DFT results

r²SCAN gives the (11-20) surface of MgLaPt4Al2 in R-3m (8.6 Å film) a theoretical band gap of 0.00 eV.